Formula, Space group, Functional, N(EF) [per eV per atom]
tetragonal LaSc, "P4/mmm, tetragonal", r2SCAN meta-GGA, 1.11